Calculated properties

Vanadium atoms randomly occupying aluminum lattice sites in nickel monoaluminide (NiAl) (Pm-3m) (11.8 per 100 lattice sites, i.e. 24% of the Al sublattice, ferromagnetic initialization) was studied in DFT-PBEsol, where its typical V–V nearest-neighbor distance equals 2.74 Å, its typical distance d(V–Al) to the closest Al atom equals 2.83 Å, its typical distance d(V–Ni) to the closest Ni atom equals 2.44 Å, its typical Al–Al nearest-neighbor distance equals 2.83 Å, its typical distance d(Al–Ni) to the closest Ni atom equals 2.45 Å and its typical Ni–Ni nearest-neighbor distance equals 2.78 Å.